DFT results

r2SCAN-D4//ωB97X-D3(BJ) predicts that the metathesis reaction TiI4 + Ga(CH3)3 → Ti(CH3)I3 + Ga(CH3)2I in the gas phase (remark: not checked against measurements) has a transition-state enthalpy at 298 K (relative to the separated reactants, singlet path, step 2 of 2) of 29.1 kJ/mol.
ωB97M-V//ωB97X-D3(BJ) gives the gas-phase protolysis Sc(acac)3 + HI → Sc(acac)2I + Hacac (Hacac: acetylacetone (enol), acac: acetylacetonate) (remark: this method missed its lab check on activation energies) a transition-state enthalpy at 298 K (relative to the separated reactants, singlet path, step 2 of 2) of -2.7 kJ/mol.